Ru2O5 [C2/c, #15], F_O (site 2 of 3), on 1 of 20 sublattice sites | HSE06 (remark: doubtful: it includes the strain energy of another functional's geometry) | substitution energy: -1.8 eV
Sr4Bi2Sb [I-42d, #122], Ga_Sb, on 1 of 4 sublattice sites | r2SCAN | lattice constant a: 10.15 Å | lattice constant c: 10.18 Å | change in volume per atom: 1.461 %
HfTiN2 [R3m, #160], neutral Vac_N (next to 3 Hf and 1 Ti), 28-atom host supercell | r2SCAN+SOC | density of states within about 0.4 eV of the Fermi level: 0.379 states/eV per atom
CaHf5Al2N2 [P1], close pair | PET-OMat-S (machine-learned potential) | interaction energy of the pair (negative for attraction): -0.085 eV
KAg2VO4 [I-42m] | LDA (remark: doubtful: it includes the strain energy of another functional's geometry) | energy of formation: -1.6 eV/atom
BaSr2Te3 [C2/c, #15] | GAM | volume: 42 Å³/atom
wolframite-type magnesium molybdate, Zr_Mo, 12.5% Zr doping | r2SCAN | net spin moment of the cell: 2 μB | largest spin moment on one atom: 0.439 μB
MnBi2S4 [P-1, #2], Sb_Mn (site 2 of 2), on 1 of 4 sublattice sites | r2SCAN+rVV10 (remark: not the ground state; doubtful: it includes the strain energy of another functional's geometry) | substitution energy: 2.7 eV